{"formula": "C54-titanium disilicide", "case": "uniaxial strain ∥ [010]: -0.75%", "xc": "PBEsol", "maximum first-shell Ti–neighbour separation r_max [Å]": 2.730, "⟨ε_⊥⟩ [%]": 0.048}